compound  symmetry  case  method  remark  result
Sr2Ni4GeSi (10-10)  P-3m1  10.5 Å film  GAM  -  WF 3.32 eV
Mg2ZnO3  P2/m  -  DD-r2SCANH  -  calculated band-gap energy 5.83 eV
Fr3Cu3As2  R-3m  neutral interstitial hydrogen atom (H(i)), 32-atom cell, from the pure elements  PET-MAD-S 1.6 (machine-learned potential)  -  energy of formation 0.96 eV
ZrSiGe  Pm  -  DFT (PBEsol)  -  bulk modulus B0 126 GPa
La2Pd4AgSi3  P-4m2  lithium atom occupying a palladium lattice site (LiPd) (site 2 of 3), 1 in 16  PET-OMat-S (machine-learned potential)  -  ΔE_sub 1.04 eV
Ag5InSn  C2/c  neutral tin antisite on the indium site (SnIn), 28-atom cell, from the pure elements  MACE-MPA-0 (machine-learned potential)  -  energy of formation 0.14 eV
Pt2AuZn6  C2/m  -  DFT (r2SCAN)  -  electronic density of states near the Fermi level (within about 0.4 eV) 0.252 states/eV per atom
Sr3Au2Ga4  C2/m  (010) surface, 6.7 Å film  hybrid DFT (HSE06)  doubtful: it includes the strain energy of another functional's geometry  E_surf 0.82 J m⁻²
double perovskite Ca2FeSbO6  -  cobalt atom occupying an iron lattice site (CoFe), 1 in 4  r2SCAN+rVV10  not the ground state  total spin moment per cell 19 Bohr magnetons; largest local magnetic moment (spin contribution) 4.069 Bohr magnetons
Pt7Cu  Fm-3m  tin atom occupying a copper lattice site (SnCu), 25% Sn  hybrid DFT (HSE06)  doubtful  electronic density of states near the Fermi level (within about 0.4 eV) 0.834 states/eV per atom
MgTiPtPd  F-43m  neutral platinum antisite on the palladium site (PtPd), 32-atom cell  DFT (r2SCAN)  -  mean outward NN displacement Δr around the defect -0.004 Å; maximum host-atom displacement 0.017 Å
monazite-type CaSeO4  P21/c  fluorine atom occupying an oxygen lattice site (FO) (site 4 of 4), 1 in 16  DFT (r2SCAN)  -  total spin moment per cell 1 Bohr magnetons; largest local magnetic moment (spin contribution) 0.257 Bohr magnetons
CoGe2  I4/mcm  -  PBEsol+DMFT  -  maximum dynamically screened moment of a d shell in the paramagnetic state 0.119 Bohr magnetons; largest instantaneous d-shell moment m_inst 1.378 Bohr magnetons; quasiparticle mass renormalization 1.246
In2AsSb (110)  Pmc21  3.9 Å film  TM  -  ionisation energy 4.98 eV
MoReS2Te2  P3m1  bismuth atom occupying a rhenium lattice site (BiRe) (site 1 of 2), 1 in 6  r2SCAN+D3(BJ)  -  electronic density of states near the Fermi level (within about 0.4 eV) 0.393 states/eV per atom
Ti2VMoC4  R3m  Hf substituting for Ti (site 1 of 2), 1 in 8  HISS  doubtful: the cells may differ in a second way, such as a distortion that only some of them made, so their differences needn't come from the stated change  electronic density of states near the Fermi level (within about 0.4 eV) 0.202 states/eV per atom
Sr2Ag2In (100)  C2/c  20.5 Å film  r2SCAN+D4  -  electronic density of states near the Fermi level (within about 0.2 eV) 0.554 states/eV per atom
Ti2B  C2/m  -  hybrid DFT (HSE06)  -  calculated band-gap energy 0.00 eV
TaMo3Se4Te4  Cm  neutral Mo vacancy (site 1 of 3), 24-atom cell  r2SCAN+rVV10  -  mean outward NN displacement Δr around the defect 0.016 Å; maximum host-atom displacement 0.637 Å
RbKAg2Te2  P-3m1  -  DFT (PBEsol)  -  formation energy from the elements -0.61 eV atom⁻¹
FeCu8 (001)  I4/mmm  3.5 Å film  DFT (PBEsol)  not the ground state; doubtful  electronic density of states near the Fermi level (within about 0.2 eV) 0.753 states/eV per atom
BaRhZn2 (11-20)  R3m  4.4 Å film  DFT (PBEsol)  -  electronic density of states near the Fermi level (within about 0.2 eV) 0.393 states/eV per atom
Mg2ZnSSe2  Cmc21  mercury atom occupying a zinc lattice site (HgZn), 1 in 8  DFT (r2SCAN)  -  calculated maximum gap around the Fermi energy 2.880 eV; calculated energy gap between occupied and unoccupied states 2.880 eV
VW5Mo6 (001)  Immm  6.6 Å film  r2SCAN+SOC  doubtful: it includes the strain energy of another functional's geometry  E_surf 3.35 J m⁻²